First-principles data

scalar-relativistic r2SCAN run on pair of neutral S and Ti atoms in vacuum, lowest electronic state found finished: splitting between the two lowest-energy electron configurations found (R = 1.2 Å) = 0.18 eV, splitting between the two lowest-energy electron configurations found (R = 1.3 Å) = 0.26 eV, splitting between the two lowest-energy electron configurations found (R = 1.4 Å) = 0.23 eV, splitting between the two lowest-energy electron configurations found (R = 1.5 Å) = 0.36 eV, splitting between the two lowest-energy electron configurations found (R = 1.6 Å) = 0.56 eV, splitting between the two lowest-energy electron configurations found (R = 1.8 Å) = 0.99 eV
CCSD(T)//ωB97X-D3(BJ) run on gas-phase dissociative ionization e⁻ + SnMeBr2 → SnMeBr + Br⁺ + 2 e⁻ (remark: not checked against measurements) finished: reaction threshold energy from thermochemistry at 0 K = 13.60 eV
HSE06-D3(BJ) on r2SCAN+rVV10 geometries run on an antiparallel bilayer of boron phosphide on WS2 midway between AbA Ba and AbA Cb stacking, sites lettered from the bottom, anions in capitals, strained to a common lattice (remark: not checked against measurements) finished: electrostatic potential difference (vacuum above minus vacuum below) = 103.7 mV
r2SCAN meta-GGA run on a-InGaZnO (In:Ga:Zn = 3:1:2), In atom (with a share of the trapped electrons; neighbours O at 2.09, 2.23 and 2.27 Å; nearest metal In at 2.90 Å; 3.72 Å from the defect) at interstitial H (charge -1; as a hydroxyl; nearest metals Zn at 2.3 Å, Ga at 2.4 Å, Zn at 2.7 Å, In at 2.8 Å and Ga at 2.8 Å) (remark: a learned potential made the glass; it may ionize in a larger cell; metals trap two of the electrons, and in HSE06 such forms are almost never as stable as charge +1; includes a lasting rearrangement of the glass) finished: additional s electron count in the atom's sphere compared with its defect-free value = 0.20
r2SCAN+rVV10 run on clean Ru(0001), reaction RuO4 → RuO3* + O* at a full inhibitor layer of thiophene (bound by thiophene → C4H4S*; 2.5 per nm²), less one molecule per cell,, 1.57 nm² cell (remark: an unconfirmed saddle; other bonds change too) finished: qB(reacting O, TS) from Bader charge analysis = -0.91 e
r2SCAN+rVV10 run on gaseous dicobalt hexacarbonyl tert-butylacetylene (CCTBA), C atom (bonded to 4 C), isolated molecule finished: shortest C-C bond distance = 1.50 Å, maximum bond distance r_max(C–C) = 1.54 Å
r2SCAN-D4//ωB97X-D3(BJ) run on TeO⁻ formation through loss of neutral OH in DEA to gaseous TeO(OH) (remark: not checked against measurements) finished: reaction threshold energy from thermochemistry at 0 K = 1.06 eV
DFT-LDA run on tetragonal (P42/nmc) HfO2 with In on 6.25% of the cation sites and compensating vacancies on 1.56% of the O sites, stress-free, one quasi-random Hf30In2O63 cell (remark: the same calculation in r2SCAN+rVV10 missed its lab check; the tetragonal cell is distorted, and is tetragonal only on average) finished: ΔE relative to the polar Pca2_1 phase = 39.9 meV per formula unit
DFT (PBEsol) run on polar orthorhombic (Pca21) ZrO2 with La on 12.5% of the cation sites and compensating vacancies on 3.12% of the O sites, (001) film at 0% biaxial strain, one quasi-random Zr28La4O62 cell, single domain, axis 1 the long one and 3 along the polarization as counted from fluorite (remark: not checked against measurements; the polar phase is strongly distorted) finished: elastic constant C44 = 62 GPa, elastic constant C55 = 55 GPa, elastic constant C66 = 73 GPa
r2SCAN+rVV10 run on adsorbed cobalt cluster of 5 atoms on the clean Ti-terminated TiN(111) surface, unreacted with the surface (remark: this method missed its lab check; the program warned about an electronic state; the slab's magnetism may be an artefact) finished: energy of the heaped or upright form less the flat-lying form = 1.55 eV
r2SCAN+rVV10 run on a single Mo adatom on W(110) with Pd in a quarter of its top layer (remark: this method missed its lab check on metal adatoms; the added element's arrangement is assumed) finished: Eb of the adatom relative to the free atom (negative = bound) = -5.107 eV
PBEsol on HSE06 geometries run on baddeleyite (zirconium(IV) oxide), v(O)-F(O) pair, charge 0, spin 1/2, on the O site with 4 Zr at a mean 2.21 Å and the O site with 3 Zr at a mean 2.09 Å, about C1 symmetry, nucleus: Zr with 7 O at 2.04 to 2.29 Å, 5.81 Å from the atom with the most spin (remark: hardly checked against measurements for such a metal; much of the isotropic part may be the PAW potential's error; the isotropic part is numerically unsure by about 3 MHz; the orbital term is left out, and may be large; the isotropic part lacks core polarization) finished: ⁹¹Zr isotropic hyperfine coupling constant = -10.0 MHz
ωB97M-V//ωB97X-D3(BJ) run on the gas-phase dissociation NHBr⁺ → NH⁺ + Br (remark: not checked against measurements; a ground state's spin is unsure) finished: reaction energy for dissociation at 0 K = 5.37 eV
r2SCAN meta-GGA run on titanium trialuminide (I4/mmm), v(Ti) center, D022 structure (remark: this method missed its lab check on diffusion in compounds) finished: effective formation energy at 300 °C and exact stoichiometry = 1.49 eV
r2SCAN+rVV10 run on (001)-oriented o-Hf0.5Zr0.5O2 (Pca2_1) between two shorted LaNiO3(001) electrodes terminated by LaO planes, 8 cation planes thick, ordered alloy, cubic perovskite LaNiO3 strained to fit the film, abrupt single-domain model, polarization counted from cubic fluorite, planes counted from the interface that the polarization points away from (remark: not checked against measurements; the electrode is strained by up to 6.2%; an electrode reconstructed) finished: PDOS of cation plane 7 at the Fermi level = 4.4e-05 per eV per cation, PDOS of cation plane 8 at the Fermi level = 0.0016 per eV per cation
harmonic transition-state theory on RPBE//rev-vdW-DF2 run on surface reaction CH3CH(CH)NC(CH3)NCH(CH)CH3* + O* ⟶ CH3CH(C)NC(CH3)NCH(CH)CH3* + OH* on the Co(0001) slab finished: log10 of the forward rate constant in s⁻¹ at 200 °C, per site at unit coverages = 0.6, log10 of the forward rate constant in s⁻¹ at 300 °C, per site at unit coverages = 2.8, log10 of the forward rate constant in s⁻¹ at 400 °C, per site at unit coverages = 4.4, log10 of the reverse reaction rate per site in s⁻¹ at unit coverages and 300 °C = 3.7
DD-PBE0 run on self-trapped holes (a peroxide at charge +2) in amorphous In-Ga oxide (In:Ga = 1:1), on atoms within a few Å of an O site at the top of the valence band, originally bonded to Ga at 1.87 Å, In at 2.04 Å, In at 2.23 Å (remark: a learned potential made the glass; not checked against measurements, and a related check on crystals missed; a single hole may be bound too weakly; one site in one model; a lower form of another sort isn't counted) finished: charge-state transition level (2+/+) under the CBM = 1.16 eV, charge-state transition level (+/0) under the CBM = 1.96 eV, charge-state transition level (2+/+) referenced to the VBM = 2.37 eV, charge-state transition level (+/0) referenced to the VBM = 1.57 eV
r2SCAN+rVV10 run on vacancy-compensated Ba-doped Hf0.5Zr0.5O2 (monoclinic, P21/c) with 3.12% Ba on cation sites and 1.56% vacancies on O sites, clamped to the polar phase's (111) plane at 0% biaxial strain, in its own lowest orientation, one quasi-random Zr16Hf15BaO63 cell (remark: the monoclinic phase is strongly distorted) finished: mean atomic charge of Ba from Bader analysis = 1.54 e, mean atomic charge of Hf from Bader analysis = 2.72 e, mean atomic charge of Zr from Bader analysis = 2.68 e, mean atomic charge of O from Bader analysis = -1.35 e
r2SCAN+rVV10 run on 2×1-reconstructed Si(100) with both atoms of each dimer terminated by one H apiece, reaction Si-H* + HfCp2Cl2 → Si-Cl* + HfH(C5H5)2Cl (HfCp2Cl2 = dichlorobis(cyclopentadienyl)hafnium), 1.18 nm² cell (remark: not checked against measurements) finished: adsorbed-product state energy with respect to the isolated reactants = 0.33 eV, reaction energy to the fully separated products, referenced to the separated reactants = 0.80 eV, product desorption energy = 0.46 eV
DD-r2SCAN run on α-quartz silicon(IV) oxide, N(i) center, net spin 1 μB at charge 0 and 0 μB at charge -1 (remark: such values missed their lab check) finished: reorganisation energy λ for q = 0, starting at the q = -1 equilibrium geometry = 2.79 eV, S (q = 0, from the q = -1 geometry) = 110, effective vibrational energy ħΩ of the charge 0 state along the 0/-1 configuration coordinate = 23 meV, reorganisation energy λ for q = -1, starting at the q = 0 equilibrium geometry = 2.04 eV, S (q = -1, from the q = 0 geometry) = 56, effective vibrational energy ħΩ of the charge -1 state along the 0/-1 configuration coordinate = 32 meV
ωB97M-V/SMD//B3LYP-D4 run on HF2⁻-induced Ge–O bond breaking in the oxidized-SiGe model compound Ge(OH)3-OSi(OH)3 in water, 3 further explicit waters, etchant at 1 mol/L, associative path (remark: this method missed its lab check) finished: complexation free energy at 25 °C (reactant complex minus separated reactants) = 2.0 kJ mol⁻¹, Gibbs free energy of the first transition state (Ge-F bond formation) relative to the separated reactants at 25 °C = 11.7 kJ mol⁻¹, ΔG(INT) vs. separated reactants (adduct, 25 °C) = -3.9 kJ mol⁻¹, Gibbs free energy of TS2 (Ge–O bond cleavage with H transfer) relative to the separated reactants at 25 °C = 17.2 kJ mol⁻¹, relative Gibbs energy of the post-reaction complex (25 °C, separated reactants as zero) = -22.8 kJ mol⁻¹
HSE06 on r2SCAN geometries run on a-InGaZnO (In:Ga:Zn = 4:2:3), O atom (bonded to 4 In at 2.12 to 2.46 Å), defect-free, quenched sample 2 (remark: such values missed their lab check; a learned potential made the glass) finished: ¹⁷O quadrupole coupling C_Q (eQV_zz/h) = 5.67 MHz
ωB97M-V//ωB97X-D3(BJ) run on the gas-phase dissociation Ir(allyl)(CO)2⁻ → Ir(CO)2 + allyl⁻ (remark: not checked against measurements) finished: reaction energy for dissociation at 0 K = 3.42 eV
r2SCAN meta-GGA run on interstitially incorporated O2 molecule in amorphous-phase InGaZnO4, charge -2, as a peroxide ion, with O bonded to Ga at 2.15 Å, In at 2.24 Å, In at 2.49 Å, and O bonded to Ga at 1.97 Å, Zn at 2.07 Å (remark: a learned potential made the glass) finished: bond length d(O-O) = 1.447 Å, harmonic wavenumber of the highest localised defect vibration (host immobilised) = 954 cm-1, avg. Bader charge per atom of that O = -0.72 e